{"compound": "reaction SiH3Cl* → SiH2Cl* + H* on Ru/Si-terminated CsCl-type RuSi(110) with 6.2 CO per nm² preadsorbed", "system": "simulation cell of 0.97 nm² in the surface plane", "method": "rev-vdW-DF2", "remark": "this method missed its lab check on clean surfaces' barriers; it may split as it lands", "E_TS − E_IS, with the adsorbed reactant as initial state [eV]": 0.65}
{"compound": "Zr(C2H5)F3/D0_23-ZrAl3(110) (Al-terminated)", "method": "optB88-vdW//rev-vdW-DF2", "remark": "the same calculation in rev-vdW-DF2 missed its lab check", "formation energy (reference phases: Zr(s), CH4(g), HF(g), H2(g)) [eV]": -5.89}